Calculated properties

| Crystal | System | Theory | Remark | Result |
|---|---|---|---|---|
| reaction Rh(CH$_2$CHCH$_2$)$_3$* + O* → Rh(CH$_2$CHCH$_2$)$_2$(CH$_2$CHCH)* + OH* on Rh(111) precovered with 10.2 O per nm² | in-plane cell area 1.57 nm² | harmonic transition-state theory on RPBE//rev-vdW-DF2 | may be too fast, as any rise to the separated fragments isn't counted | log10 of the forward rate constant in s⁻¹ (200 °C, per site at unit coverages) -3.8; log10 of the forward rate constant in s⁻¹ (300 °C, per site at unit coverages) -0.9; log10 of the forward rate constant in s⁻¹ (400 °C, per site at unit coverages) 1.2 |
| hydrogenated amorphous silicon carbonitride (a-SiCN:H, 39 at.% H, Si$_{36}$N$_{22}$C$_{28}$H$_{54}$ cell) | reaction Si-N + HBr → Si-Br + H-N of one molecule with one Si-N bond, at the bond with the most stable TS found | r2SCAN+rVV10 | barely checked against measurements; the glass is a bond-switching model; probably about 0.2 eV too low, to judge by coupled cluster on molecules | activation barrier (from the molecule's lowest state beside the bond) 0.31 eV |
| the gas-phase dissociative electron attachment e⁻ + BF3(NH3) → BF3⁻ + NH3 | - | r2SCAN-D4//ωB97X-D3(BJ) | not checked against measurements | thermochemical threshold energy at 0 K 1.25 eV |
| gas-phase reaction ReCp(CO)2(PH3) → ReCp(CO)2 + PH3 | - | a collision-limit estimate on ωB97M(2)//PBE0-D3(BJ) | not checked against measurements | log10 of an upper bound on the high-pressure rate constant in s⁻¹ (200 °C) -9.0; log10 of an upper bound on the high-pressure rate constant in s⁻¹ (300 °C) -4.3; log10 of an upper bound on the high-pressure rate constant in s⁻¹ (400 °C) -1.0 |
| N_O in a-InGaZnO$_4$ (cooling rate 270 K/ps) | - | HISS | a learned potential made the glass; not checked against measurements, and a related check on crystals missed; a single hole may be bound too weakly | standard deviation over sites of the transition level (+1/0) 0.41 eV; standard deviation over sites of the transition level (0/-1) 0.46 eV; standard deviation over sites of the transition level above valence band (+1/0) 0.43 eV; standard deviation over sites of the transition level above valence band (0/-1) 0.45 eV |
| bare W(110) | reaction MoCl5 → MoCl4* + Cl* at a full inhibitor layer of methanesulfonic acid (bound by MeSO3H → CH3SO3* + ½ H2; 6.1 per nm²), less one molecule per cell,, 1.48 nm² cell | optB88-vdW//r2SCAN+rVV10 | not checked against measurements; the inhibitors move aside, over an unknown barrier | reaction energy (from the separated reactants to the adsorbed products) -1.76 eV |
| clean Ru(0001) surface | inhibitor layer of butylsilane (bound by SiH3(nBu) → SiC4H10* + H2), A = 1.57 nm² per cell | r2SCAN+rVV10 | this method missed its lab check on layers' densities and losses; some protons have moved | reaction energy per added molecule (from 5.1 to 5.7 per nm²) -1.49 eV; reaction energy per added molecule (from 5.7 to 6.3 per nm²) -1.90 eV |
| bixbyite In$_2$O$_3$ | interstitial nitrogen, charge +1, spin 1, about C1 symmetry, nucleus: In with 6 O at 2.07 to 2.25 Å, 2.94 Å from the atom with the most spin | r2SCAN on HSE06 geometries | the isotropic part lacks core polarization | isotropic ¹¹⁵In hyperfine coupling a 29.6 MHz; axial ¹¹⁵In hyperfine coupling b (A∥ = a + 2b) 5.60 MHz |